gaseous W(CO)4(py)⁻, doublet, anion of: tetracarbonyl(pyridine)tungsten by ωB97X-D3(BJ) -> shortest center-to-ligand W-C distance 1.954 angstrom, longest centre–ligand distance r$_{max}$(W–C) 2.034 angstrom, W–N distance 2.143 angstrom, smallest C–W–C bond angle 85 deg, largest ∠C–W–C 168 deg, smallest C–W–N bond angle 96 deg